Calculated properties

TiNi4Pt (F-43m) by r2SCAN meta-GGA -> lowest optical phonon at the zone centre (negative if imaginary) 109.7 cm⁻¹
HgZn2SeTe2 (Imm2) by PET-MAD-S 1.6+D3(BJ) (machine-learned potential) -> volume 28 Å³/atom
CGe9Si2 (P3m1) by PET-MAD-S 1.6 (machine-learned potential) -> shear modulus (Hill average) 48.74 GPa, Young's modulus (Hill average) 121.0 GPa, elastic constant C11 144.8 GPa, elastic constant C12 49.29 GPa, elastic constant C13 32.75 GPa, elastic constant C33 184.9 GPa
Ni2AuIn3 (Cmmm) by PBEsol+DMFT -> largest lasting moment of a d shell in the paramagnet 0.069 μB, largest instantaneous moment of a d shell 0.963 μB, mass enhancement of the quasiparticles 1.228